1. monoclinic La<sub>12</sub>Co<sub>5</sub>Ni (space group C2/m, No. 12): r2SCAN+rVV10 partial DOS of La 5d states at E<sub>F</sub> per eV and La atom 0.99, partial DOS of La 4f states at E<sub>F</sub> per eV and La atom 0.087, partial DOS of Co 3d states at E<sub>F</sub> per eV and Co atom 0.26, partial DOS of Ni 3d states at E<sub>F</sub> per eV and Ni atom 0.10